Within phonons alone in PBEsol, at 300 K, Sc2AsSe (R-3m) is found to have a mean free path of electrons at 300 K of 8.2 nm.